DFT results

B2NP (space group P3m1) was studied in PBE, where its harmonic average of the effective mass of holes over crystal directions equals 0.324 m_e, its polycrystalline shear modulus in the Voigt-Reuss-Hill approximation equals 185.2 GPa, its Young's modulus E in the Hill approximation equals 431.2 GPa, its C11 equals 444.0 GPa and its C12 equals 94.31 GPa.

Within PBEsol, a Zn-on-Ga substitution (ZnGa) in GaP (gallium(III) phosphide) (space group #156) (site fraction 1/18) is found to have a unit cell dimension a of 3.828 Å, a lattice constant c of 6.310 Å, an average distance from the dopant site to its 4 nearest neighbors of 2.335 Å and a ΔV/V (per-atom volumes) of -0.303 %.

Within PBEsol, TiRuNiAl (space group P4mm) (remark: doubtful: it includes the strain energy of another functional's geometry) is found to have an E_f of -0.66 eV/atom.

Within PBEsol, a C-on-Ge substitution (CGe) (next to 4 Si) in SnSi₂Ge₃ (space group #119) (6.67% C doping) is found to have a unit cell dimension a of 3.980 Å, a lattice constant c of 17.03 Å, an average distance from the dopant site to its 4 nearest neighbors of 1.997 Å and a ΔV/V (per-atom volumes) of -4.628 %.

Within LDA, a Sn-on-P substitution (SnP) (next to 1 Ga and 3 In) in InGaPAs (space group #160) (site fraction 1/8) (remark: doubtful: it includes the strain energy of another functional's geometry) is found to have a substitution energy of 1.76 eV.

Within LDA, a (11-20) film of TaN (about 10 Å thick, with W for the outermost Ta) is found to have an electron work function of 5.02 eV.

Within MACE-MPA-0 (machine-learned potential), Na₂K₂HCl₃ (space group #139) is found to have a K_0 of 17 GPa.

the α-nickel monosulfide (101̄0) surface (film thickness 11.9 Å) was studied in MACE-MPA-0 (machine-learned potential), where its γ_surf equals 0.53 J/m².